First-principles data

Bis(cyclopentadienyl)dihydridomolybdenum adsorbed on a full inhibitor layer of butanethiol (bound by BuSH → C4H9S* + ½ H2; 5.6 per nm²) on TiN (100), bare (surface cell area 1.78 nm²) was studied in transition-state theory on optB88-vdW//r²SCAN+rVV10 (remark: not checked against measurements; the reference layer relaxed to a lower form; with estimated vibrations), where its log10(k_des/s⁻¹) for molecular desorption at 150 °C equals 12.0 and its log10(k_des/s⁻¹) for molecular desorption at 250 °C equals 13.0.
Within transition-state theory on HSE06-D3(BJ)//r²SCAN+rVV10, H2 adsorbed on a full inhibitor layer of butyl(dimethylamino)dimethylsilane (bound by SiMe2(nBu)(NMe2) + H* → SiC6H15* + C2H7N; 0.7 per nm²) on SiOCH, modeled as methylated amorphous SiO2 with 2.8 Si-CH3 and 1.4 OH per nm² (surface cell area 1.45 nm²) (remark: r2SCAN+rVV10 missed its lab check on layers' densities and losses; one patch of a glass that a learned potential made; the slab may have a lower form) is found to have a log10(k_des/s⁻¹) for molecular desorption at 150 °C of 11.1, a log10(k_des/s⁻¹) for molecular desorption at 250 °C of 11.0, a log10(k_des/s⁻¹) for molecular desorption at 350 °C of 10.9 and a log10(k_des/s⁻¹) for molecular desorption at 450 °C of 10.9.
Within transition-state theory on optB88-vdW//r²SCAN+rVV10, Co(CO)3(NO) adsorbed on bare Cu(111) (0.88 nm² cell) (remark: not checked against measurements) is found to have a log10(k_des/s⁻¹) for molecular desorption at 150 °C of 12.3.
Tetrakis(dimethylamido)hafnium adsorbed on a full inhibitor layer of (dimethylamino)trimethylsilane (bound by SiMe3(NMe2) + H* → SiC3H9* + C2H7N; 3.9 per nm²), less one molecule per cell, on non-crystalline Ta2O5 with 4.7 surface OH groups per square nanometer (surface cell area 1.27 nm²) was studied in transition-state theory on optB88-vdW//r²SCAN+rVV10 (remark: not checked against measurements; one patch of a glass that a learned potential made; the slab has a lower form; with estimated vibrations), where its log10(k_des/s⁻¹) for molecular desorption at 150 °C equals 10.0, its log10(k_des/s⁻¹) for molecular desorption at 250 °C equals 11.7 and its log10(k_des/s⁻¹) for molecular desorption at 350 °C equals 12.9.
Tetrakis(ethylmethylamido)hafnium adsorbed on a full inhibitor layer of (dimethylamino)trimethylsilane (bound by SiMe3(NMe2) → SiC5H14N* + ½ H2; 2.0 per nm²) on clean (110) surface of tungsten (surface cell area 1.48 nm²) was studied in transition-state theory on optB88-vdW//r²SCAN+rVV10 (remark: not checked against measurements; its electronic state is in doubt; with estimated vibrations), where its log10(k_des/s⁻¹) for molecular desorption at 150 °C equals 9.4, its log10(k_des/s⁻¹) for molecular desorption at 250 °C equals 11.5 and its log10(k_des/s⁻¹) for molecular desorption at 350 °C equals 12.9.
Tetrakis(dimethylamido)zirconium adsorbed on a full inhibitor layer of (dimethylamino)trimethylsilane (bound by SiMe3(NMe2) + H* → SiC3H9* + C2H7N; 3.0 per nm²) on hydroxylated m-ZrO2(-111), bridging OH coverage 4.5 nm⁻² (surface cell area 1.33 nm²) was studied in transition-state theory on optB88-vdW//r²SCAN+rVV10 (remark: not checked against measurements; with estimated vibrations), where its log10(k_des/s⁻¹) for molecular desorption at 150 °C equals 9.2, its log10(k_des/s⁻¹) for molecular desorption at 250 °C equals 11.1 and its log10(k_des/s⁻¹) for molecular desorption at 350 °C equals 12.3.
Within transition-state theory on r²SCAN+rVV10, (2,4-dimethylpentadienyl)(ethylcyclopentadienyl)ruthenium adsorbed on a full inhibitor layer of (dimethylamino)trimethylsilane (bound by SiMe3(NMe2) → SiC5H14N* + ½ H2; 1.9 per nm²) on clean (0001) surface of ruthenium (surface cell area 1.57 nm²) (remark: not checked against measurements; with estimated vibrations) is found to have a log10(k_des/s⁻¹) for molecular desorption at 150 °C of 11.9.
Tricarbonyl(trimethylenemethane)ruthenium adsorbed on a full inhibitor layer of acetic acid (bound by AcOH → C2H3O* + O* + ½ H2; 3.9 per nm²), less one molecule per cell, on bare Mo(110) (1.54 nm² cell) was studied in transition-state theory on rev-vdW-DF2//r²SCAN+rVV10 (remark: not checked against measurements; it binds more strongly between the inhibitors; rates may be too high at low temperature; with estimated vibrations), where its log10(k_des/s⁻¹) for molecular desorption at 150 °C equals 12.4.
Dicarbonyl(methylcyclopentadienyl)(nitrosyl)molybdenum adsorbed on a full inhibitor layer of aniline (bound by aniline + OH* → C6H6N* + H2O; 4.5 per nm²) on amorphous Al2O3 with 7.2 OH per nm² (1.11 nm² cell) was studied in transition-state theory on ωB97M-V//r²SCAN+rVV10 (remark: not checked against measurements; one patch of a glass that a learned potential made; the slab has a lower form; with estimated vibrations), where its log10(k_des/s⁻¹) for molecular desorption at 150 °C equals 11.2 and its log10(k_des/s⁻¹) for molecular desorption at 250 °C equals 12.5.
Within transition-state theory on ωB97M-V//r²SCAN+rVV10, tetrakis(ethylmethylamido)hafnium adsorbed on a full inhibitor layer of butanethiol (bound by BuSH + OH* → C4H9S* + H2O; 3.3 per nm²) on non-crystalline HfO2 with 6.7 surface OH groups per square nanometer (surface cell area 1.19 nm²) (remark: not checked against measurements; one patch of a glass that a learned potential made; with estimated vibrations) is found to have a log10(k_des/s⁻¹) for molecular desorption at 150 °C of 10.1 and a log10(k_des/s⁻¹) for molecular desorption at 250 °C of 12.1.
Within transition-state theory on optB88-vdW//r²SCAN+rVV10, methylsilane adsorbed on Cl-terminated Si0.5Ge0.5(100)-(2×1) (one Cl per dimer atom) (surface cell area 1.22 nm²) (remark: not checked against measurements; one random arrangement of the alloy) is found to have a log10(k_des/s⁻¹) for molecular desorption at 150 °C of 12.6 and a log10(k_des/s⁻¹) for molecular desorption at 250 °C of 12.9.
H2 adsorbed on Si(100)-(2×1), with one H on each dimer atom, carrying the product of Si-H* + MoCl5 → Si-MoCl4* + HCl (surface cell area 1.18 nm²) was studied in transition-state theory on rev-vdW-DF2//r²SCAN+rVV10 (remark: not checked against measurements), where its log10(k_des/s⁻¹) for molecular desorption at 150 °C equals 12.4, its log10(k_des/s⁻¹) for molecular desorption at 250 °C equals 12.3, its log10(k_des/s⁻¹) for molecular desorption at 350 °C equals 12.2 and its log10(k_des/s⁻¹) for molecular desorption at 450 °C equals 12.1.
Within transition-state theory on rev-vdW-DF2//r²SCAN+rVV10, tetrakis(dimethylamido)hafnium adsorbed on a full inhibitor layer of butyltrihydroxysilane (bound by Si(nBu)(OH)3 + NH2* → SiC4H11O3* + NH3; 3.4 per nm²) on a-Si3N4 with 4.3 NH2/nm² and 4.3 NH/nm² (surface cell area 1.16 nm²) (remark: not checked against measurements; one patch of a glass that a learned potential made; the slab has a lower form; with estimated vibrations) is found to have a log10(k_des/s⁻¹) for molecular desorption at 150 °C of 12.5.